cubic BaPd5 [F-43m, #216] / HSE06 (remark: doubtful: it includes the strain energy of another functional's geometry) / formation energy from the elements: -0.29 eV per atom
tetragonal Ti2Rh2Co2ZnAl [P-4m2, #115] / r2SCAN / near-Fermi-level density of states (DOS, window half-width ≈ 0.2 eV): 0.578 states/eV per atom / polycrystalline shear modulus in the Voigt-Reuss-Hill approximation: 69.98 GPa / Young's modulus (Voigt–Reuss–Hill average): 188.6 GPa / C11: 331.3 GPa / C12: 102.2 GPa / C13: 183.2 GPa
tetragonal Ta2CoIrSi2 [P-4m2, #115] / PBE0 / computed Eg: 2.25 eV
tetragonal HfTiNbPb [P4mm, #99] / PET-MAD-S 1.6 (machine-learned potential) / frequency of the lowest Γ-point optical mode (negative values denote imaginary frequencies): 96.90 1/cm
rhombohedral Al6BAs7 [R3m, #160] / r2SCAN / computed lowest direct band-gap energy E_dir: 0.615 eV
tetragonal AgZnNbO4 [I-4, #82], keeping the AgZnVO4 lattice / HSE06 / computed lowest direct band-gap energy E_dir: 4.370 eV
monoclinic Cu4ZnAl [C2/m, #12] / r2SCAN (remark: doubtful: it relaxed to a cell whose proportions differ from the given one's by over 8%) / Debye temperature (elastic): 338.3 K
Cs2NaCrF6 [Fm-3m] / r2SCAN / net magnetization: 0.30 μ_B/atom
tetragonal Mg2SiO4 [I4/mmm, #139] / PBEsol / density ρ: 3.643 g/cm3 / average nearest-neighbor distance ⟨dNN⟩: 1.809 Å / lattice parameter a: 3.468 Å / lattice parameter c: 10.66 Å / mean distance d_avg of the 9 nearest atoms from the Mg site: 2.358 Å [experimental value: Mg2SiO4 (forsterite, Pnma): density = 3.21 g/cm³ (given as specific gravity)]
triclinic C6H10Cl4N4Pt [P-1, #2], P = 0.5 GPa / MS0 / CBM effective mass: 2.51 m0
monoclinic C4H7BrAtNS2 [Cc, #9] / HSE06 / atomic volume: 17.3 Å³ per atom
NbV2Si [Ama2] / r2SCAN / atomic volume: 14.1 Å³ per atom
triclinic C10H8BrNO2S [P-1, #2] / SevenNet-0+D3(BJ) (machine-learned potential) (remark: doubtful: it relaxed to a cell whose proportions differ from the given one's by over 8%; without LO-TO splitting) / highest phonon wavenumber at q = 0 (without LO–TO splitting): 3296 1/cm
rhombohedral Ag6Cu [R-3, #148] / r2SCAN / formation energy from the elements: 0.06 eV per atom
In2Al4P3Sb3 [P-4m2] / LDA / computed Eg: 0.34 eV
VTiCN [R3m] / PBEsol / atomic volume: 9.1 Å³ per atom
rhombohedral BaIn2O4 [R-3m, #166], keeping the BaBi2O4 lattice / MACE-MPA-0+D3(BJ) (machine-learned potential) / C44: 16.47 GPa / VRH Poisson's ratio: 0.202
Bi4SSeTe4 [R3m], +2% uniaxial strain along [11-20], other dimensions held / HSE06 / computed Eg: 0.47 eV
tetragonal ordered Ta0.1Nb0.9 [P4/mmm, #123], (001) biaxial strain, ε = +1% / r2SCAN / half-trace of the in-plane stress tensor (compression negative): 1.946 GPa
orthorhombic Ta4FeCu3 [Pmmm, #47], keeping the Hf4FeCu3 lattice / PBEsol / average nearest-neighbor distance ⟨dNN⟩: 2.690 Å / mean first-shell distance at the Ta site: 2.892 Å
trigonal LiAg2TlSe2 [P-3m1, #164] / GAM (remark: doubtful: the cell is unstable against strain in DFT) / C11: 44.69 GPa / C12: 46.22 GPa / C13: 14.72 GPa / C33: 28.03 GPa / C44: 5.07 GPa
Fe13Ga3 [Amm2] / PBEsol / near-Fermi-level density of states (DOS, window half-width ≈ 0.4 eV): 0.890 states/eV per atom / spin polarisation in the vicinity of the Fermi level: -18.39 % / largest local spin magnetic moment μ_spin: 2.365 Bohr magnetons
alpha-Zn2V2O7, P = 4.5 GPa / M06-SX / computed lowest direct band-gap energy E_dir: 4.221 eV
monoclinic C6At6 [P2_1/c, #14] / rVV10 / atomic volume: 26.8 Å³ per atom